Computed values

1. Na2Lu2B2TeO10 [P21/c]: r²SCAN density 5.91 g/cm^3, decomposition energy (negative if stable) -27 meV/atom, crystal binding energy relative to isolated atoms 5.80 eV/atom